Calculations on the band of the Si-O stretch of O bonded to Hf and Si (mixed with the Hf-O stretch of O bonded to Hf and Si; one mode per cell) at the reacting site after the step Hf-O-H* + TiCl4 → Hf-O-TiCl3* + HCl (earlier: HfCl4 binds at O-H and loses Cl as HCl, then H2O replaces the grafted group's Cl with OH, releasing HCl (three times)) on α-cristobalite SiO2(101) with 4.9 single silanols per nm² (1.6 nm² cell) with PBEsol (remark: not checked against measurements; the product may have lower forms) yield an infrared intensity (per cell, field normal to the surface) of 250 km/mol.